Computed values

Formula, Space group, Functional, Result
BaPt₄P₆, C2/c, r2SCAN, nearest neighbours (P–P) 2.21 Å; nearest neighbours (Pt–P) 2.37 Å; nearest neighbours (Ba–Pt) 2.84 Å
C₁₂H₂₄CuN₁₀O₈, P1̄, r2SCAN+rVV10, bulk over shear modulus 3.52; longitudinal sound speed 4.49 km/s; transverse sound speed 2.04 km/s; mean sound speed 2.29 km/s; Debye temperature 331 K; minimum lattice thermal conductivity 1.1 W/(m K)
La₄BiTe₃, I4/mmm, r2SCAN+rVV10, shear modulus 28.3 GPa; Young's modulus 73.2 GPa; Poisson ratio 0.29; density 6.93 g/cm³; hydrostatic bulk modulus 58.8 GPa; universal anisotropy index 3.6
CsRuOsO₆, Imma, r2SCAN, states at the Fermi level 0.22 per eV per atom
La₄CAs, C2/c, r2SCAN, nearest neighbours (La–C) 2.54 Å; nearest neighbours (La–As) 3.05 Å
SrGaPaO₅, C2/c, r2SCAN, energy of formation -3.18 eV per atom
Ba₂Nb₅O₉, P4/mmm, r2SCAN, interband ε2 (0.5 eV) 1.9; interband ε2 (0.75 eV) 9.2; interband ε2 (1 eV) 13; interband ε2 (1.25 eV) 11; interband ε2 (1.5 eV) 12; interband ε2 (2 eV) 8.1
CaTi(PO₄)₂, P3̄m1, r2SCAN, energy above hull 54 meV/atom; cohesive energy 5.90 eV/atom; density 3.14 g/cm³